Compound, Symmetry, Case, Functional, Remark, "Lowest resonant phonon-scattering frequency (sharp or broad, from the scattering phase shifts) [THz]"
4H-SiC, "P63mc, no. 186", "point defect Co_{Si}, polytype 4H, h site of the Si sublattice, defect charge +1", PBEsol (partly with r2SCAN force constants) + T-matrix, "not checked against measurements; the defect's scattering is probably a little low; a charged defect's resonance can depend on the cell's size; from a small supercell, whose images affect the defect strongly", 6.5